DFT results

Compound & Space group & Case & Functional & Energy in BEEF-vdW above the mixture of its competing phases [meV per atom] \\
\hline
PbTi2SnO6 & P-1 & compare: mixture & BEEF-vdW against the same mixture & -44 \\
Cu9Se6Tl2 & #89 & compare: mixture & BEEF-vdW against the same mixture & 34 \\
GaPb2Pt2 & #164 & compare: mixture & BEEF-vdW against the same mixture & 51 \\